Simulation summary

MoF₅(g) + 13/4 SiH₃N(CH₃)₂(g) → MoSi₂(s) + 5/4 SiF₄(g) + 13/4 CH₃NCH₂(g) + 13/2 H₂(g) / r²SCAN+rVV10//rev-vdW-DF2 (remark: this method missed its lab check, putting depositions too far uphill) / electronic energy change of the reaction, ΔE -2.59 eV / reaction free energy ΔG(T = 200 °C, pi = 1 bar for each gas) -6.86 eV / reaction free energy ΔG(T = 300 °C, pi = 1 bar for each gas) -7.60 eV / reaction free energy ΔG(T = 400 °C, pi = 1 bar for each gas) -8.34 eV
the reaction NiCp2(g) + 2 SiH3Cl(g) → NiSi(s) + 2 CpH(g) + SiCl2(g) + 2 H2(g) / optB88-vdW//rev-vdW-DF2 (remark: this method missed its lab check, putting depositions too far uphill) / electronic energy change of the reaction, ΔE -0.63 eV / reaction free energy ΔG(T = 200 °C, pi = 1 bar for each gas) -1.83 eV / reaction free energy ΔG(T = 300 °C, pi = 1 bar for each gas) -2.08 eV / reaction free energy ΔG(T = 400 °C, pi = 1 bar for each gas) -2.32 eV
reaction Mo(acac)3(g) + 3/2 H2(g) → Mo(s) + 3 CH3CCC(CH3)O(g) + 3 H2O(g), acac: acetylacetonate / r²SCAN+rVV10//rev-vdW-DF2 (remark: this method missed its lab check, putting depositions too far uphill) / electronic energy change of the reaction, ΔE 7.76 eV / reaction free energy ΔG(T = 200 °C, pi = 1 bar for each gas) 4.14 eV / reaction free energy ΔG(T = 300 °C, pi = 1 bar for each gas) 3.39 eV / reaction free energy ΔG(T = 400 °C, pi = 1 bar for each gas) 2.65 eV
the reaction 3 Ir(EtCp)(cod)(g) + 5/2 Si2H6(g) → Ir3Si5(s) + 3 cyclo[C(CHCH3)CHCHCHCH](g) + 3 CHCCCH(g) + 6 C2H2(g) + 18 H2(g), cod: 1,5-cyclooctadiene / r²SCAN+rVV10//rev-vdW-DF2 (remark: this method missed its lab check, putting depositions too far uphill) / electronic energy change of the reaction, ΔE 28.38 eV / reaction free energy ΔG(T = 200 °C, pi = 1 bar for each gas) 7.72 eV / reaction free energy ΔG(T = 300 °C, pi = 1 bar for each gas) 4.14 eV / reaction free energy ΔG(T = 400 °C, pi = 1 bar for each gas) 0.52 eV
reaction Rh(hfac)(CO)2(g) + 9/2 HCHO(g) → Rh(s) + 3/2 C2H2(g) + 17/2 CO(g) + 1/2 H2(g) + 6 HF(g), hfac: hexafluoroacetylacetonate / optB88-vdW//rev-vdW-DF2 (remark: this method missed its lab check, putting depositions too far uphill) / electronic energy change of the reaction, ΔE 5.25 eV / reaction free energy ΔG(T = 200 °C, pi = 1 bar for each gas) -3.34 eV / reaction free energy ΔG(T = 300 °C, pi = 1 bar for each gas) -4.98 eV / reaction free energy ΔG(T = 400 °C, pi = 1 bar for each gas) -6.62 eV
the reaction Co(acac)2(g) + AlI3(g) → CoAl(s) + 2 CH3CHCH2(g) + 11/3 CO(g) + 3/2 I2(g) + 1/3 CH4(g) + 1/3 H2O(g), acac: acetylacetonate / RPBE//rev-vdW-DF2 (remark: this method missed its lab check, putting depositions too far uphill) / electronic energy change of the reaction, ΔE 4.66 eV / reaction free energy ΔG(T = 200 °C, pi = 1 bar for each gas) -0.12 eV / reaction free energy ΔG(T = 300 °C, pi = 1 bar for each gas) -1.02 eV / reaction free energy ΔG(T = 400 °C, pi = 1 bar for each gas) -1.91 eV
the reaction 1/3 Ru(s) + Zn(C2H5)2(g) → 1/3 RuZn3(s) + 3/2 C(s) + 5/2 CH4(g) / optB88-vdW//rev-vdW-DF2 (remark: this method missed its lab check, putting depositions too far uphill) / electronic energy change of the reaction, ΔE -2.44 eV / reaction free energy ΔG(T = 200 °C, pi = 1 bar for each gas) -3.19 eV / reaction free energy ΔG(T = 300 °C, pi = 1 bar for each gas) -3.33 eV / reaction free energy ΔG(T = 400 °C, pi = 1 bar for each gas) -3.46 eV
reaction 3 Rh(CH2CHCH2)3(g) + 4/3 Si3H8(g) → Rh3Si4(s) + 9 CH3CHCH2(g) + 5/6 H2(g) / r²SCAN+rVV10//rev-vdW-DF2 (remark: this method missed its lab check, putting depositions too far uphill) / electronic energy change of the reaction, ΔE -12.09 eV / reaction free energy ΔG(T = 200 °C, pi = 1 bar for each gas) -15.94 eV / reaction free energy ΔG(T = 300 °C, pi = 1 bar for each gas) -16.82 eV / reaction free energy ΔG(T = 400 °C, pi = 1 bar for each gas) -17.68 eV
the reaction Ru(acac)3(g) → Ru(s) + 27/4 C(s) + 3 CO2(g) + 21/4 CH4(g), acac: acetylacetonate / optB88-vdW//rev-vdW-DF2 (remark: this method missed its lab check, putting depositions too far uphill) / electronic energy change of the reaction, ΔE -4.30 eV / reaction free energy ΔG(T = 200 °C, pi = 1 bar for each gas) -9.30 eV / reaction free energy ΔG(T = 300 °C, pi = 1 bar for each gas) -10.24 eV / reaction free energy ΔG(T = 400 °C, pi = 1 bar for each gas) -11.15 eV
reaction Cu(dmap)2(g) + 2 Al(C2H5)3(g) → CuAl2(s) + Hdmap(g) + CH3N(CH3)CH2C(CH3)O(g) + 6 C2H4(g) + 3 H2(g), Hdmap: 1-dimethylamino-2-propanol, dmap: 1-dimethylamino-2-propoxide / optB88-vdW//rev-vdW-DF2 (remark: this method missed its lab check, putting depositions too far uphill) / electronic energy change of the reaction, ΔE 4.52 eV / reaction free energy ΔG(T = 200 °C, pi = 1 bar for each gas) -1.68 eV / reaction free energy ΔG(T = 300 °C, pi = 1 bar for each gas) -2.79 eV / reaction free energy ΔG(T = 400 °C, pi = 1 bar for each gas) -3.88 eV
reaction Ni(iPr-dad)2(g) + 2 SiH3CH3(g) → NiSi2(s) + 8/3 CH3C(CH2)NH2(g) + 4/3 CH2CNH(g) + 11/3 C2H4(g) + 10/3 H2(g), iPr-dad: 1,4-diisopropyl-1,4-diazabutadiene / optB88-vdW//rev-vdW-DF2 (remark: this method missed its lab check, putting depositions too far uphill) / electronic energy change of the reaction, ΔE 5.70 eV / reaction free energy ΔG(T = 200 °C, pi = 1 bar for each gas) -0.95 eV / reaction free energy ΔG(T = 300 °C, pi = 1 bar for each gas) -2.20 eV / reaction free energy ΔG(T = 400 °C, pi = 1 bar for each gas) -3.44 eV
reaction 23 Mo(s) + Mo(CH2CHCH2)4(g) → 12 Mo2C(s) + 10 H2(g) / optB88-vdW//rev-vdW-DF2 (remark: this method missed its lab check, putting depositions too far uphill) / electronic energy change of the reaction, ΔE -7.06 eV / reaction free energy ΔG(T = 200 °C, pi = 1 bar for each gas) -14.62 eV / reaction free energy ΔG(T = 300 °C, pi = 1 bar for each gas) -15.69 eV / reaction free energy ΔG(T = 400 °C, pi = 1 bar for each gas) -16.80 eV
reaction Ir(CH2CHCHCH2)Cp(g) → Ir(s) + 9/2 C2H2(g) + H2(g) / optB88-vdW//rev-vdW-DF2 (remark: this method missed its lab check, putting depositions too far uphill) / electronic energy change of the reaction, ΔE 8.53 eV / reaction free energy ΔG(T = 200 °C, pi = 1 bar for each gas) 4.48 eV / reaction free energy ΔG(T = 300 °C, pi = 1 bar for each gas) 3.75 eV / reaction free energy ΔG(T = 400 °C, pi = 1 bar for each gas) 3.02 eV
reaction Ru(cymene)(tmm)(g) + 28/3 HCHO(g) → Ru(s) + 7 C2H2(g) + 28/3 CO(g) + 37/3 H2(g), cymene: p-cymene, tmm: trimethylenemethane / optB88-vdW//rev-vdW-DF2 (remark: this method missed its lab check, putting depositions too far uphill) / electronic energy change of the reaction, ΔE 20.13 eV / reaction free energy ΔG(T = 200 °C, pi = 1 bar for each gas) 5.01 eV / reaction free energy ΔG(T = 300 °C, pi = 1 bar for each gas) 2.46 eV / reaction free energy ΔG(T = 400 °C, pi = 1 bar for each gas) -0.13 eV
reaction Co(tmeda)Cl2(g) + 3 Si2Cl6(g) → CoSi(s) + tmeda(g) + 5 SiCl4(g), tmeda: tetramethylethylenediamine / RPBE//rev-vdW-DF2 (remark: this method missed its lab check, putting depositions too far uphill) / electronic energy change of the reaction, ΔE -2.33 eV / reaction free energy ΔG(T = 200 °C, pi = 1 bar for each gas) -3.48 eV / reaction free energy ΔG(T = 300 °C, pi = 1 bar for each gas) -3.68 eV / reaction free energy ΔG(T = 400 °C, pi = 1 bar for each gas) -3.87 eV
reaction 9 NiSi2(s) + Ni(CH2CHCH2)Cp(g) → 10 NiSi(s) + 8 SiC(s) + 5 H2(g) / RPBE//rev-vdW-DF2 (remark: this method missed its lab check, putting depositions too far uphill) / electronic energy change of the reaction, ΔE -3.96 eV / reaction free energy ΔG(T = 200 °C, pi = 1 bar for each gas) -6.43 eV / reaction free energy ΔG(T = 300 °C, pi = 1 bar for each gas) -6.72 eV / reaction free energy ΔG(T = 400 °C, pi = 1 bar for each gas) -7.03 eV
reaction 2 [Al(N(CH3)2)3]2(g) + TiCl4(g) → TiAl2(s) + 2 Al(N(CH3)2)Cl2(g) + 10 CH3NCH2(g) + 5 H2(g) / rev-vdW-DF2 (remark: this method missed its lab check, putting depositions too far uphill) / electronic energy change of the reaction, ΔE 17.37 eV / reaction free energy ΔG(T = 200 °C, pi = 1 bar for each gas) 4.87 eV / reaction free energy ΔG(T = 300 °C, pi = 1 bar for each gas) 2.66 eV / reaction free energy ΔG(T = 400 °C, pi = 1 bar for each gas) 0.44 eV
the reaction 1.321 MoSi2(s) + MoF5(g) → 0.4643 Mo5Si3(s) + 5/4 SiF4(g) / rev-vdW-DF2 (remark: this method missed its lab check, putting depositions too far uphill) / electronic energy change of the reaction, ΔE -5.12 eV / reaction free energy ΔG(T = 200 °C, pi = 1 bar for each gas) -5.05 eV / reaction free energy ΔG(T = 300 °C, pi = 1 bar for each gas) -5.04 eV / reaction free energy ΔG(T = 400 °C, pi = 1 bar for each gas) -5.03 eV
the reaction TiCpCl3(g) + 9/2 [AlH(CH3)2]2(g) → TiAl(s) + AlCp(g) + 6 Al(CH3)3(g) + AlCl3(g) + 9/2 H2(g) / rev-vdW-DF2 (remark: this method missed its lab check, putting depositions too far uphill) / electronic energy change of the reaction, ΔE 4.65 eV / reaction free energy ΔG(T = 200 °C, pi = 1 bar for each gas) -0.51 eV / reaction free energy ΔG(T = 300 °C, pi = 1 bar for each gas) -1.49 eV / reaction free energy ΔG(T = 400 °C, pi = 1 bar for each gas) -2.47 eV
reaction Ir(Me-amd)(CO)2(g) + SiH2Cl2(g) → IrSi(s) + 1/2 CH3CHNCH3(g) + 1/2 CH3NCCH2(g) + CH2NH(g) + 2 CO(g) + 2 HCl(g), Me-amd: N,N'-dimethylacetamidinate / RPBE//rev-vdW-DF2 (remark: this method missed its lab check, putting depositions too far uphill) / electronic energy change of the reaction, ΔE 2.89 eV / reaction free energy ΔG(T = 200 °C, pi = 1 bar for each gas) -0.08 eV / reaction free energy ΔG(T = 300 °C, pi = 1 bar for each gas) -0.64 eV / reaction free energy ΔG(T = 400 °C, pi = 1 bar for each gas) -1.19 eV
reaction Ti(N(CH3)2)3Cp(g) + 2 SiH3CH3(g) → TiSi2(s) + 7/5 CpH(g) + 3 CH3NCH2(g) + 29/5 H2(g) / RPBE//rev-vdW-DF2 (remark: this method missed its lab check, putting depositions too far uphill) / electronic energy change of the reaction, ΔE 5.02 eV / reaction free energy ΔG(T = 200 °C, pi = 1 bar for each gas) -0.30 eV / reaction free energy ΔG(T = 300 °C, pi = 1 bar for each gas) -1.22 eV / reaction free energy ΔG(T = 400 °C, pi = 1 bar for each gas) -2.14 eV
reaction 5 TaN(s) + NH3(g) → Ta5N6(s) + 3/2 H2(g) / RPBE//rev-vdW-DF2 (remark: not checked against measurements) / electronic energy change of the reaction, ΔE 0.42 eV / reaction free energy ΔG(T = 200 °C, pi = 1 bar for each gas) -0.15 eV / reaction free energy ΔG(T = 300 °C, pi = 1 bar for each gas) -0.19 eV / reaction free energy ΔG(T = 400 °C, pi = 1 bar for each gas) -0.25 eV
the reaction Pt(acac)2(g) + 1/3 Si3H8(g) → PtSi(s) + 2 CH3C(O)CHCCH2(g) + 1/3 H2(g) + 2 H2O(g), acac: acetylacetonate / optB88-vdW//rev-vdW-DF2 (remark: this method missed its lab check, putting depositions too far uphill) / electronic energy change of the reaction, ΔE 0.96 eV / reaction free energy ΔG(T = 200 °C, pi = 1 bar for each gas) -1.63 eV / reaction free energy ΔG(T = 300 °C, pi = 1 bar for each gas) -2.14 eV / reaction free energy ΔG(T = 400 °C, pi = 1 bar for each gas) -2.64 eV
the reaction Co(CO)4(g) + 2 SiHCl3(g) + 2 H2(g) → CoSi2(s) + 4 CO(g) + 6 HCl(g) / rev-vdW-DF2 (remark: this method missed its lab check, putting depositions too far uphill) / electronic energy change of the reaction, ΔE 5.41 eV / reaction free energy ΔG(T = 200 °C, pi = 1 bar for each gas) 2.02 eV / reaction free energy ΔG(T = 300 °C, pi = 1 bar for each gas) 1.36 eV / reaction free energy ΔG(T = 400 °C, pi = 1 bar for each gas) 0.71 eV